{"formula": "bilayer of H-WSTe (S-W-Te from the bottom) on MoSe2 with its upper layer shifted 5/6 of the cell's long diagonal from AbA AbA stacking", "case": "sites lettered from the bottom, anions in capitals, strained to a common lattice, AbA BcB is at 1/3", "xc": "r2SCAN+rVV10", "remark": "not checked against measurements", "energy relative to AbA BcB stacking [meV per unit cell]": 51.54, "interlayer spacing between the facing atomic planes [Å]": 3.513, "electrostatic potential step (vacuum above minus below) [mV]": 1439.4}
{"formula": "an isolated pair of neutral Zn and Pb atoms", "case": "lowest electronic state found, the interaction energy over the bare nuclei's repulsion", "xc": "scalar-relativistic r2SCAN", "remark": "not checked against measurements", "screening function (0.8 Å apart)": 0.0120, "screening function (0.9 Å apart)": 0.00838, "screening function (1 Å apart)": 0.00588}
{"formula": "Si₄₄N₆₂H₂₆ supercell representing amorphous SiN:H with 20 at% H", "case": "one N2 molecule, at one cell's bottleneck, in a ring of 9 Si and 9 N atoms, centred 1.68 Å from the nearest atom of the undisturbed glass, closest contact N to H 2.06 Å, at the transition state", "xc": "r2SCAN+rVV10", "remark": "the glass is a bond-switching model; for the intact gas, which may also react with the glass", "harmonic wavenumber of the guest with the glass held still (highest mode) [cm-1]": 2440, "harmonic wavenumber of the guest with the glass held still (2nd highest mode) [cm-1]": 310, "harmonic wavenumber of the guest with the glass held still (3rd highest mode) [cm-1]": 250, "harmonic wavenumber of the guest with the glass held still (4th highest mode) [cm-1]": 220, "harmonic wavenumber of the guest with the glass held still (5th highest mode) [cm-1]": 170}
{"formula": "amorphous SiO2 with 4.1 OH per nm²", "case": "inhibitor layer of phenylphosphonic acid (bound by PhPO3H2 + OH* → PC6H6O3* + H2O), 1.45 nm² cell, 0.7 molecules per nm²", "xc": "r2SCAN+rVV10", "remark": "one patch of a glass that a learned potential made; the slab has a lower form", "highest occupied level of the slab (relative to vacuum) [eV]": -6.94, "lowest unoccupied level of the slab (relative to vacuum) [eV]": -1.92}
{"formula": "reaction W(CH₃)F₅* + H* → WF₅* + CH₄* on the W(110) surface", "xc": "harmonic transition-state theory on rev-vdW-DF2", "remark": "this method missed its lab check on barriers; only an estimate, as no saddle converged", "log10 of the forward rate constant in s⁻¹ (200 °C, per site at unit coverages)": 13.0, "log10 of the forward rate constant in s⁻¹ (300 °C, per site at unit coverages)": 13.1, "log10 of the forward rate constant in s⁻¹ (400 °C, per site at unit coverages)": 13.1, "log10 of the backward rate constant in s⁻¹ (300 °C, per site at unit coverages)": 4.1}
{"formula": "amorphous InGaZnO_x (In/Ga/Zn molar ratio 2/2/1)", "case": "Zn atom (bonded to 4 O; 3.17 Å from the defect) at interstitial H (charge -1; as H on metal; nearest metals Ga at 1.7 Å, Zn at 1.8 Å, Zn at 2.7 Å, Ga at 3.0 Å and Ga at 3.1 Å)", "xc": "r²SCAN", "remark": "not checked against measurements; a learned potential made the glass; usually not the lowest form at this charge; without the cell's charged background, about 0.2 eV higher per unit of positive charge; with the core hole its sign may differ", "initial-state Zn 1s binding-energy shift (relative to its element's mean in the defect-free film) [eV]": -0.36, "initial-state Zn 1s binding-energy shift (relative to the same atom without the defect) [eV]": 0.10}
{"formula": "SiI3N(C(CH3)(NCH(CH3)2))(CH(CH3)2) adsorbed on Co/Si-terminated CoSi(100)", "xc": "rev-vdW-DF2", "remark": "an adsorbate has partly split; a lower, chelated state may have been missed", "shortest bond from adsorbate Si to surface Si [Å]": 2.67, "shortest bond from adsorbate I to surface Co [Å]": 2.53, "longest C-C bond length within the adsorbate [Å]": 1.53, "longest C-N bond length within the adsorbate [Å]": 1.49, "N-Si bond length within the adsorbate [Å]": 1.76, "longest Si-I bond length within the adsorbate [Å]": 3.07}
{"formula": "polar Pca2₁ ZrO₂ with cation-site fractions of 12.5% Gd and 12.5% Ta", "case": "zero stress, single Zr₂₄Gd₄Ta₄O₆₄ SQS, homogeneous polarization switching via Pbcm, O ions crossing the cation planes", "xc": "r2SCAN+rVV10", "remark": "4f levels left out", "volume per cation site (at the transition state) [Å³]": 33.66, "calculated band gap (at the transition state) [eV]": 3.96}
{"formula": "the gas-phase reaction RuCpH(CO)2 → RuH(CO)2 + Cp", "xc": "PBE0-D3(BJ)", "remark": "not checked against measurements", "bond dissociation enthalpy at 298 K [kJ/mol]": 442.8, "reaction entropy at 298 K and 1 bar [J/(mol K)]": 214}
{"formula": "bare Ta(110) surface", "case": "surface Ta atom (bonded to H and 10 Ta, and to O of the adsorbate; level with the adsorbate-free surface's top heavy atom) beside reacted MeOH (split into CH3O (on Ta) and H (on Ta)), adsorption density 0.81 nm⁻²", "xc": "RPBE ΔSCF on r2SCAN+rVV10 geometries", "remark": "other products may be lower", "core-level Ta 4f7/2 binding energy (from the Fermi level, calibrated to one measured line) [eV]": 22.20, "core-level Ta 4f7/2 binding-energy shift (relative to the substrate's own line) [eV]": 0.63}
{"formula": "Nb(NtBu)(NEt2)3 adsorbed on hydroxylated α-Al2O3(0001), with 15.3 bridging OH per nm²", "case": "associative (non-dissociative) adsorption at 0.73 nm⁻²", "xc": "HSE06-D3//r2SCAN+rVV10", "remark": "not checked against measurements", "adsorption energy (negative if bound) [eV]": -1.37}
{"formula": "Si(100)-(2×1), with one NH2 and one H on each dimer, and every NH2 on the same side of the row", "case": "band of the Hf-Cl stretch of Cl bonded to Hf (mixed with the motion of the slab's own bonds; the higher in wavenumber of 2 such; one mode per cell) at the reacting site after the step N-H* + HfCl4 → N-HfCl3* + HCl, 1.2 nm² cell", "xc": "r2SCAN+rVV10", "remark": "the product may have lower forms; less sure, as it couples to atoms that were held", "share of the named motion in the band [%]": 53}
{"formula": "reaction Nb(SiH₃)F₄(g) + e⁻ → Nb(SiH₃)F₃⁻(g) + F(g)", "xc": "PBE0-D3(BJ)//ωB97X-D3(BJ)", "remark": "not checked against measurements", "thermochemical threshold energy at 0 K [eV]": 3.36}
{"formula": "Ti in place of one Mo atom 4.1 Å below the Si-terminated Mo3Si(110) surface", "xc": "r2SCAN+rVV10 on rescaled rev-vdW-DF2 geometries", "remark": "the same calculation in rev-vdW-DF2 missed its lab check on pure metals", "substitution energy (Ti taken from solid Ti, Mo returned to solid Mo) [eV]": -0.87}
{"formula": "the reaction CH3CH(C)NCHCNC(CH2)CH2* + O* → CH3CH(C)NCHCNC(CH)CH2* + OH* on Ni(111)", "xc": "RPBE//rev-vdW-DF2", "remark": "not checked against measurements", "reaction energy (each species adsorbed separately) [eV]": 0.77}
{"formula": "Cu", "case": "crystal structure from r2SCAN", "xc": "HSE06", "mean Fermi velocity [×10⁵ m/s]": 14.7}
{"formula": "gas-phase dissociation (CF3)2C=CH2⁺ → CF3CCH2 + CF3⁺", "case": "parent molecule: hexafluoroisobutene", "xc": "ωB97M-V//ωB97X-D3(BJ)", "remark": "not checked against measurements", "dissociation energy at 0 K [eV]": 2.20}
{"formula": "Σ15 (5-12)[11-2] symmetric tilt grain boundary in bcc Mo", "xc": "r2SCAN + Landauer transport", "remark": "this method missed its lab check", "specific resistance [fΩ m²]": 0.911, "mean electron reflection probability [%]": 52.6, "Landauer conductance per area [×10¹⁵ S/m²]": 0.5779}
{"formula": "amorphous InGaZnO4", "case": "O atom (bonded to 1 In and 3 Zn; 3.01 Å from the defect) at an O vacancy holding two H (charge +2; as one H on metal and a hydroxyl; the missing O was bonded to 3 In and 1 Ga; nearest metals In at 2.1 Å, In at 2.2 Å, Ga at 2.3 Å, In at 2.4 Å and Ga at 3.4 Å)", "xc": "r²SCAN", "remark": "not checked against measurements; a learned potential made the glass; without the cell's charged background, about 0.2 eV higher per unit of positive charge; with the core hole its sign may differ", "initial-state O 1s binding-energy shift (relative to its element's mean in the defect-free film) [eV]": 0.01, "initial-state O 1s binding-energy shift (relative to the same atom without the defect) [eV]": -0.01}
{"formula": "a-Si₃N₄ [4.3 NH₂ + 4.3 NH per nm²] in comparison with a-SiO₂ [4.1 OH per nm²]", "case": "initial uptake of HfCl4 after the inhibitor acetylacetone (enol) (100 Pa; a full layer wherever it stays), P_prec = 10 Pa", "xc": "transition-state theory on r2SCAN+rVV10 (no better than guessing on published processes)", "remark": "this method missed its lab check on sticking probabilities; first steps on ideal surfaces, not a film's selectivity; one patch of a glass that a learned potential made; the slab has a lower form; this approach missed its lab check on selectivity; uptake on Si3N4 may be too high", "log10 of the uptake rate on Si3N4 over that on SiO2 (150 °C)": 0.0, "log10 of the uptake rate on Si3N4 over that on SiO2 (250 °C)": 0.0, "log10 of the uptake rate on Si3N4 over that on SiO2 (350 °C)": 0.0}
{"formula": "the gas-phase ion-pair formation e⁻ + GaF(NH2) → GaF⁺ + NH2⁻ + e⁻", "xc": "ωB97M-V//ωB97X-D3(BJ)", "remark": "not checked against measurements", "thermochemical threshold energy at 0 K [eV]": 11.07}
{"formula": "N(CH₃)₂ ligand dissociation on Al/Ir-terminated IrAl(110) (Al(N(CH₃)₂)F* → AlF* + N(CH₃)₂*)", "xc": "r2SCAN+rVV10//rev-vdW-DF2", "remark": "this method puts whole depositions too far uphill", "reaction energy (each species adsorbed separately) [eV]": 0.39}
{"formula": "5-layer stack of MoS2 in AbA BaB CbC BaB AbA stacking", "case": "atomic planes listed from the bottom, A/B/C for anions and a/b/c for cations", "xc": "LDA", "remark": "not checked against measurements", "spacing between the facing atomic planes of layers 1 and 2 (from the bottom) [Å]": 2.925, "spacing between the facing atomic planes of layers 2 and 3 (from the bottom) [Å]": 2.898, "spacing between the facing atomic planes of layers 3 and 4 (from the bottom) [Å]": 2.898, "spacing between the facing atomic planes of layers 4 and 5 (from the bottom) [Å]": 2.925}
{"formula": "TiSi2", "sg": "Fddd", "case": "P trapped at a vacancy of Si, P next to 5 Ti and 9 Si", "xc": "RPBE on rescaled r2SCAN geometries", "remark": "not checked against measurements; a lower, broken-up form of the interstitial isn't counted", "binding energy of interstitial P to the vacancy (positive if they attract, without zero-point energy) [eV]": 5.03, "binding energy of interstitial P to the vacancy (positive if they attract, with zero-point energy from r2SCAN) [eV]": 5.03}